Compound  Symmetry  Method  Electron effective mass m* [mₑ]
Zr$_{3}$Si$_{3}$N$_{8}$  C2  PBEsol  0.65
yttrium tantalate  Pmn2$_{1}$  PBEsol  0.98